{"compound": "TaCoGe", "space_group": "P4/nmm", "system": "+1.5% uniaxial strain along [001], other dimensions held", "method": "DFT-r2SCAN", "wavenumber of the lowest-lying optical phonon at the Brillouin zone centre (negative if imaginary) [cm^-1]": 88.95}
{"compound": "cubic Ca2AlTaO6", "space_group": "Fm-3m", "method": "SevenNet-0 (machine-learned potential)", "wavenumber of the lowest-lying optical phonon at the Brillouin zone centre (negative if imaginary) [cm^-1]": -189.7}
{"compound": "tetragonal Pt2CoAl3", "space_group": "P4/mmm", "system": "uniaxial [110] strain of +1.5%", "method": "vdW-DF3-opt1", "wavenumber of the lowest-lying optical phonon at the Brillouin zone centre (negative if imaginary) [cm^-1]": 47.58}
{"compound": "trigonal Cs3F2Br", "space_group": "P-3m1", "system": "-4.5% biaxial strain parallel to (10-10), zero out-of-plane strain", "method": "DFT-r2SCAN", "wavenumber of the lowest-lying optical phonon at the Brillouin zone centre (negative if imaginary) [cm^-1]": 51.27, "average ε_∞": 2.567, "isotropically averaged refractive index n(λ → ∞)": 1.602}
{"compound": "tetragonal HfRh2Pt", "space_group": "P4/mmm", "system": "constrained to the HfRh2Ni lattice", "method": "MACE-MPA-0 (machine-learned potential)", "wavenumber of the lowest-lying optical phonon at the Brillouin zone centre (negative if imaginary) [cm^-1]": 126.8}
{"compound": "3R-NbSe2", "space_group": "R3m", "method": "HSE06+D3(BJ)", "wavenumber of the lowest-lying optical phonon at the Brillouin zone centre (negative if imaginary) [cm^-1]": 146.2}
{"compound": "trigonal CaTlO6Br", "space_group": "P312", "system": "constrained to the CaTlO6I lattice", "method": "DFT-PBEsol", "wavenumber of the lowest-lying optical phonon at the Brillouin zone centre (negative if imaginary) [cm^-1]": 55.47}
{"compound": "tetragonal Ni2PtPd", "space_group": "P4/mmm", "method": "DFT-HSE06", "wavenumber of the lowest-lying optical phonon at the Brillouin zone centre (negative if imaginary) [cm^-1]": 128.7}
{"compound": "tetragonal LuSc2InN4", "space_group": "P4/mmm", "method": "DFT-PBEsol", "wavenumber of the lowest-lying optical phonon at the Brillouin zone centre (negative if imaginary) [cm^-1]": 120.2, "lattice thermal conductivity at 300 K, averaged over x, y and z [W m-1 K-1]": 13.11, "lattice contribution to the thermal conductivity normal to the c axis at 300 K [W m-1 K-1]": 13.30, "c-axis component of the lattice thermal conductivity tensor at 300 K [W m-1 K-1]": 12.72, "mean phonon thermal conductivity κ_ph at 300 K, excluding phonon-isotope scattering [W m-1 K-1]": 13.12}
{"compound": "C54 RuAl2", "method": "DFT-HSE06", "wavenumber of the lowest-lying optical phonon at the Brillouin zone centre (negative if imaginary) [cm^-1]": 134.5}
{"compound": "tetragonal ordered Cd0.5Zn0.5GeSb2", "space_group": "I-4", "system": "constrained to the CdZnSn2Sb4 lattice", "method": "DFT-r2SCAN", "wavenumber of the lowest-lying optical phonon at the Brillouin zone centre (negative if imaginary) [cm^-1]": 50.81}
{"compound": "hexagonal LaCuSn", "space_group": "P6_3mc", "method": "DFT-HSE06", "remark": "doubtful", "wavenumber of the lowest-lying optical phonon at the Brillouin zone centre (negative if imaginary) [cm^-1]": 17.84}